Simulation summary

With HSE06 (partly with r2SCAN force constants) + T-matrix and Boltzmann transport, we obtain for Mo replacing C (Mo(C)) in 4H-SiC (polytype 4H, h site, charge q = +2, relaxed off-site into a configuration resembling Mo_i–V_C, free-carrier scattering omitted, defect density 1e20/cm³, directional average) (remark: the same calculation in r2SCAN missed its lab check on dopants that give free carriers; the defect's scattering is probably a little low; from a small supercell, whose images affect the defect strongly) a lattice thermal conductivity κL at 300 K for a boundary mean free path of 20 nm of 20.7 W m-1 K-1, a lattice thermal conductivity κL at 300 K for a boundary mean free path of 100 nm of 36.9 W m-1 K-1 and a lattice thermal conductivity κL at 300 K for a boundary mean free path of 1000 nm of 56.5 W m-1 K-1. Calculations on Be replacing In (Be(In)) in ZnInGaO4 [R3m, No. 160] (ordered approximant, charge state q = -1, with Be off-centering, 1 x 10^20 defects per cm³, electron–phonon scattering not included, orientational average) with r2SCAN + T-matrix and Boltzmann transport (remark: this method missed its lab check on dopants that give free carriers; the defect's scattering is probably a little low; the real, disordered material conducts heat much less well) yield a lattice thermal conductivity κL at 300 K for a boundary mean free path of 20 nm of 4.87 W m-1 K-1, a lattice thermal conductivity κL at 300 K for a boundary mean free path of 100 nm of 8.30 W m-1 K-1 and a lattice thermal conductivity κL at 300 K for a boundary mean free path of 1000 nm of 14.1 W m-1 K-1. With HSE06 (partly with r2SCAN force constants) + T-matrix and Boltzmann transport, we obtain for In replacing Si (In(Si)) in β-Si3N4 [P63/m, No. 176] (defects of charge -1 at 1×10²⁰ cm⁻³, no scattering by free electrons or holes, mean over crystal directions) (remark: the same calculation in r2SCAN missed its lab check on dopants that give free carriers; the defect's scattering is probably a little low; may not be converged in the phonon mesh; this method makes the pure crystal's conductivity far too high) a lattice thermal conductivity κL at 300 K including only the force-constant perturbation of the defect of 101 W m-1 K-1. With PBEsol (partly with r2SCAN force constants) + T-matrix and Boltzmann transport, we obtain for In replacing Si (In(Si)) in zinc-blende Ge0.5Si0.5 (modeled as ordered, charge state q = -1, no phonon scattering by electrons or holes) (remark: the same calculation in r2SCAN missed its lab check on dopants that give free carriers; the real, disordered material conducts heat much less well) a phononic thermal conductivity at 300 K with 1 × 10¹⁷ defects per cubic centimeter of 107 W m-1 K-1, a phononic thermal conductivity at 300 K with 1 × 10¹⁸ defects per cubic centimeter of 99.7 W m-1 K-1, a lattice heat conductivity for 1 × 10¹⁹ defects per cubic centimeter at 300 K of 78.2 W m-1 K-1, a lattice thermal conductivity at 300 K for a defect concentration of 1 × 10²⁰ cm⁻³ of 44.2 W m-1 K-1 and a phonon heat conductivity for 1 × 10²¹ defects per cubic centimeter at 300 K of 18.3 W m-1 K-1. Calculations on a Mo substitutional (Mo(Si)) in Si-I (charge state 0, 2 unpaired spins, defect concentration 1e20 cm⁻³) with r2SCAN + T-matrix and Boltzmann transport (remark: this method missed its lab check; leaves out scattering by the defect's spin or reorientation) yield a lattice thermal conductivity κL at 300 K for a boundary mean free path of 20 nm of 12.9 W m-1 K-1, a lattice thermal conductivity κL at 300 K for a boundary mean free path of 100 nm of 24.1 W m-1 K-1 and a lattice thermal conductivity κL at 300 K for a boundary mean free path of 1000 nm of 37.0 W m-1 K-1. With PBEsol (partly with r2SCAN force constants) + T-matrix and Boltzmann transport, we obtain for C replacing O (C(O)) in alpha-Ga2O3 [R-3c, No. 167] (q = +4, C relaxed off-site to a vacancy–interstitial-like geometry, no electron–phonon scattering, defect density 1e20 cm⁻³, isotropic average) (remark: the same calculation in r2SCAN missed its lab check on dopants that give free carriers; the defect's scattering is probably a little low) a lattice thermal conductivity κL at 300 K for a boundary mean free path of 20 nm of 4.16 W m-1 K-1, a lattice thermal conductivity κL at 300 K for a boundary mean free path of 100 nm of 5.46 W m-1 K-1 and a lattice thermal conductivity κL at 300 K for a boundary mean free path of 1000 nm of 7.39 W m-1 K-1. Calculations on an Y substitutional (Y(C)) in diamond (C) (zero net charge, N↑ − N↓ = 1) with HSE06 (partly with r2SCAN force constants) + T-matrix and Boltzmann transport (remark: the same calculation in r2SCAN missed its lab check; leaves out scattering by the defect's spin or reorientation; rough, as it's largely extrapolated to long waves; from a small supercell, whose images affect the defect strongly; rough, as an atom is too loosely held to be harmonic) yield a phonon heat conductivity for 1 × 10²¹ defects per cubic centimeter at 300 K of 82.2 W m-1 K-1. With r2SCAN + T-matrix and Boltzmann transport, we obtain for Se replacing N (Se(N)) in w-AlN (-1 charge state, excluding phonon scattering by free carriers, isotropic average) (remark: this method missed its lab check on dopants that give free carriers; the defect's scattering is probably a little low) a phononic thermal conductivity at 300 K with 1 × 10¹⁷ defects per cubic centimeter of 343 W m-1 K-1, a phononic thermal conductivity at 300 K with 1 × 10¹⁸ defects per cubic centimeter of 329 W m-1 K-1, a lattice heat conductivity for 1 × 10¹⁹ defects per cubic centimeter at 300 K of 254 W m-1 K-1, a lattice thermal conductivity at 300 K for a defect concentration of 1 × 10²⁰ cm⁻³ of 115 W m-1 K-1 and a phonon heat conductivity for 1 × 10²¹ defects per cubic centimeter at 300 K of 37.5 W m-1 K-1. Calculations on Sb replacing Ga (Sb(Ga)) in zinc-blende GaAs (with 1 × 10²⁰ cm⁻³ of charge-neutral defects) with r2SCAN + T-matrix and Boltzmann transport (remark: this method missed its lab check; rough, as its electronic state depends on the k-points) yield a lattice thermal conductivity κL at 300 K for a boundary mean free path of 20 nm of 5.21 W m-1 K-1, a lattice thermal conductivity κL at 300 K for a boundary mean free path of 100 nm of 8.97 W m-1 K-1 and a lattice thermal conductivity κL at 300 K for a boundary mean free path of 1000 nm of 12.1 W m-1 K-1. Calculations on zinc-blende InP [F-43m, No. 216] with r2SCAN + Boltzmann transport (3- and 4-phonon and isotope scattering) (remark: only informally compared with measurements) yield a lattice thermal conductivity κL at 300 K for a boundary mean free path of 20 nm of 5.04 W m-1 K-1, a lattice thermal conductivity κL at 300 K for a boundary mean free path of 100 nm of 14.2 W m-1 K-1 and a lattice thermal conductivity κL at 300 K for a boundary mean free path of 1000 nm of 36.8 W m-1 K-1. With r2SCAN + T-matrix and Boltzmann transport, we obtain for H at an interstitial site (H(i)) in wurtzite GaN [P63mc, No. 186] (defects of charge -1 at 1×10²⁰ cm⁻³, no scattering by free electrons or holes, mean over crystal directions) (remark: this method missed its lab check on dopants that give free carriers; the defect's scattering is probably a little low) a lattice thermal conductivity κL at 300 K for a boundary mean free path of 20 nm of 18.1 W m-1 K-1, a lattice thermal conductivity κL at 300 K for a boundary mean free path of 100 nm of 44.3 W m-1 K-1 and a lattice thermal conductivity κL at 300 K for a boundary mean free path of 1000 nm of 92.3 W m-1 K-1. With PBEsol (partly with r2SCAN force constants) + T-matrix and Boltzmann transport, we obtain for Mo replacing Al (Mo(Al)) in α-Al2O3 [R-3c, No. 167] (neutral defect with 3 unpaired electrons, directionally averaged) (remark: the same calculation in r2SCAN missed its lab check; leaves out scattering by the defect's spin or reorientation) a phononic thermal conductivity at 300 K with 1 × 10¹⁷ defects per cubic centimeter of 36.4 W m-1 K-1, a phononic thermal conductivity at 300 K with 1 × 10¹⁸ defects per cubic centimeter of 36.3 W m-1 K-1, a lattice heat conductivity for 1 × 10¹⁹ defects per cubic centimeter at 300 K of 35.1 W m-1 K-1, a lattice thermal conductivity at 300 K for a defect concentration of 1 × 10²⁰ cm⁻³ of 28.4 W m-1 K-1 and a phonon heat conductivity for 1 × 10²¹ defects per cubic centimeter at 300 K of 15.1 W m-1 K-1. With HSE06 (partly with r2SCAN force constants) + T-matrix and Boltzmann transport, we obtain for Ga replacing Mg (Ga(Mg)) in periclase (MgO) (charge state +1, free-carrier scattering neglected, defect concentration 1 × 10²⁰ cm⁻³) (remark: the same calculation in r2SCAN missed its lab check on dopants that give free carriers; the defect's scattering is probably a little low) a lattice thermal conductivity κL at 300 K including only the force-constant perturbation of the defect of 51.6 W m-1 K-1. With PBEsol (partly with r2SCAN force constants) + T-matrix and Boltzmann transport, we obtain for Sb on Be's site in wurtzite BeO [P63mc] (charge +1, no free-carrier scattering, 1e20 defects/cm³, averaged over directions) (remark: the same calculation in r2SCAN missed its lab check on dopants that give free carriers; the defect's scattering is probably a little low) a lattice thermal conductivity κL at 300 K for a boundary mean free path of 20 nm of 39.3 W m-1 K-1, a lattice thermal conductivity κL at 300 K for a boundary mean free path of 100 nm of 74.9 W m-1 K-1 and a lattice thermal conductivity κL at 300 K for a boundary mean free path of 1000 nm of 101 W m-1 K-1. Calculations on B at an interstitial site (B(i)) in bixbyite In2O3 [Ia-3, No. 206] (defect charge +3, carrier-phonon scattering not included) with r2SCAN + T-matrix and Boltzmann transport (remark: this method missed its lab check on dopants that give free carriers; the defect's scattering is probably a little low; rough, as it's largely extrapolated to long waves) yield a phonon heat conductivity for 1 × 10²¹ defects per cubic centimeter at 300 K of 5.09 W m-1 K-1.